First-principles data

Q: What does ωB97M-V//ωB97X-D3(BJ) give for the gas-phase dissociative electron attachment e⁻ + BH(tBu)2 → B(tBu)2⁻ + H (remark: not checked against measurements; a ground state's spin is unsure)?
A: The E_th (thermochemical, 0 K) is 4.32 eV.

Q: What does PBE0-D3(BJ)//ωB97X-D3(BJ) give for the gas-phase dissociative ionization e⁻ + Ge(NMe2) → Ge + NMe2⁺ (rearranged) + 2 e⁻ (remark: not checked against measurements; an atom's spin-orbit lowering may be too small)?
A: The E_th (thermochemical, 0 K) is 9.02 eV.

Q: What does ωB97M-V//ωB97X-D3(BJ) give for the gas-phase dissociative ionization e⁻ + CoCp(C2Me2)(CO) → Co(C2Me2)(CO)⁺ + Cp + 2 e⁻ (C2Me2: 2-butyne) (remark: not checked against measurements)?
A: The E_th (thermochemical, 0 K) is 8.87 eV.

Q: What does CCSD(T)//ωB97X-D3(BJ) give for the gas-phase dissociative ionization e⁻ + BPhCl2 → BCl2 + Ph⁺ + 2 e⁻ (remark: not checked against measurements)?
A: The E_th (thermochemical, 0 K) is 13.36 eV.

Q: What does r²SCAN-D4//ωB97X-D3(BJ) give for the gas-phase ion-pair formation e⁻ + SeCl(NEt2) → Se(NEt2)⁺ + Cl⁻ + e⁻ (remark: not checked against measurements)?
A: The E_th (thermochemical, 0 K) is 6.48 eV.

Task: estimate the B2GP-PLYP-D3(BJ)//ωB97X-D3(BJ) result for the gas-phase dissociative ionization e⁻ + Cu(acac)(PMe3) → Cu(PMe3) + acac⁺ (rearranged) + 2 e⁻ (acac: acetylacetonato) (remark: not checked against measurements).
Answer: E_th (thermochemical, 0 K) 12.89 eV

Task: estimate the r²SCAN-D4//ωB97X-D3(BJ) result for the gas-phase dissociative ionization e⁻ + Mo(NCMe)2 → Mo(NCMe)⁺ (rearranged) + MeCN + 2 e⁻ (NCMe: acetonitrile) (remark: not checked against measurements).
Answer: E_th (thermochemical, 0 K) 7.71 eV

Task: estimate the CCSD(T)//ωB97X-D3(BJ) result for the gas-phase dissociative ionization e⁻ + Hf(OMe)4 → Hf(OMe)3 + OCH3⁺ (rearranged) + 2 e⁻ (remark: not checked against measurements).
Answer: E_th (thermochemical, 0 K) 12.30 eV

Task: estimate the PBE0-D3(BJ)//ωB97X-D3(BJ) result for the process e⁻ + Mn(CF₃)(CO)₄ → Mn(CO)₄⁻ + CF₃ (DEA, gas phase) (remark: not checked against measurements; the double hybrid and the other functionals disagree).
Answer: E_th (thermochemical, 0 K) 0.29 eV

Q: What does ωB97M-V//ωB97X-D3(BJ) give for the gas-phase dissociative ionization e⁻ + Ti(OMe)4(SMe2) → Ti(OMe)4⁺ + Me2S + 2 e⁻ (remark: not checked against measurements)?
A: The E_th (thermochemical, 0 K) is 9.16 eV.

Task: estimate the CCSD(T)//ωB97X-D3(BJ) result for the gas-phase ion-pair formation e⁻ + CrCp(OH) → Cr(OH)⁺ + Cp⁻ + e⁻ (remark: not checked against measurements).
Answer: E_th (thermochemical, 0 K) 9.31 eV

Q: What does r²SCAN-D4//ωB97X-D3(BJ) give for the gas-phase dissociative ionization e⁻ + LaEt2(NH2) → LaEt2⁺ + NH2 + 2 e⁻ (remark: not checked against measurements)?
A: The E_th (thermochemical, 0 K) is 8.50 eV.